| Crystal | Symmetry | Case | Method | Remark | Result |
|---|---|---|---|---|---|
| GaScS$_{3}$ | Pnma, no. 62 | at 600 K | r2SCAN | - | third-order force as a percentage of the second-order force for classical thermal displacements 26; four-phonon percentage of the total scattering rate of heat-carrying phonons 12; 100 × κ$_{C}$/(κ$_{P}$ + κ$_{C}$) 5 |
| tetragonal LaOF | P4/nmm | at 300 K | r2SCAN | - | a-axis lattice thermal conductivity of a single 100 nm grain 6.2 W/m·K; grain-interior phonon thermal conductivity parallel to b at 100 nm grain size 6.2 W/m·K; intragrain lattice thermal conductivity along c for a grain size of 100 nm 3.2 W/m·K |
| Cu$_{2}$Mg$_{2}$Sr$_{3}$Sb$_{4}$ | P$\bar{3}$m1, no. 164 | free carriers (electrons) | r²SCAN + SOC | The undoped crystal's own electrons and holes change the coefficient by 10 μV/K or more up to 10¹⁹ per cm³ at 600 K and up to 10²⁰ at 900 K, and the second set's often at heavier doping and lower temperature too. Those values, of which some even have their sign reversed, hang on the gap, and on giving electrons and holes the same relaxation time. r2SCAN usually makes a gap too narrow. HSE06 gives these bands a gap of 0.60 eV | thermoelectric power (TEP) at 600 K with doping of 1e+18 per cubic centimetre -25 uV/K; thermoelectric power (TEP) at 600 K with doping of 1e+19 per cubic centimetre -393 uV/K; thermoelectric power (TEP) at 600 K with doping of 1e+20 per cubic centimetre -247 uV/K; thermoelectric power (TEP) at 600 K with doping of 1e+21 per cubic centimetre -102 uV/K |
| SnScAgS$_{3}$ | Cmcm, no. 63 | - | r2SCAN | has imaginary modes | ε$_{inf}$ 9.84; refractive index n 3.14; Δn 0.076; normal-incidence reflectivity from ε$_{∞}$ 0.267; clamped-ion polarisability 24.1 Å³ per formula unit; highest polar LO phonon frequency 354 cm-1 |
| BeLiKF$_{4}$ | P6$_{3}$, no. 173 | hole carriers | r²SCAN + SOC | The holes are so heavy that they may hop rather than move in bands, which the calculation assumes | thermoelectric power (TEP) at 300 K with doping of 1e+18 per cubic centimetre 826 uV/K; thermoelectric power (TEP) at 300 K with doping of 1e+19 per cubic centimetre 628 uV/K; thermoelectric power (TEP) at 300 K with doping of 1e+20 per cubic centimetre 429 uV/K; thermoelectric power (TEP) at 300 K with doping of 1e+21 per cubic centimetre 231 uV/K |
| half-Heusler MgLiAs | - | free carriers (electrons) | HSE06 + SOC | - | thermoelectric power (TEP) at 300 K with doping of 1e+18 per cubic centimetre -437 uV/K; thermoelectric power (TEP) at 300 K with doping of 1e+19 per cubic centimetre -244 uV/K; thermoelectric power (TEP) at 300 K with doping of 1e+20 per cubic centimetre -86 uV/K |
| MgGa2Se4 | I-4 | - | r²SCAN+rVV10 and r²SCAN | signs depend on the cell's orientation | piezoelectric constant d14 3.8 pC/N; piezoelectric constant d15 -0.2 pC/N; piezoelectric constant d31 -1.0 pC/N; piezoelectric constant d36 7.3 pC/N |
| CrB-type YSi | - | at 600 K | r2SCAN | - | third-order force as a percentage of the second-order force for classical thermal displacements 22; four-phonon percentage of the total scattering rate of heat-carrying phonons 6; 100 × κ$_{C}$/(κ$_{P}$ + κ$_{C}$) 1 |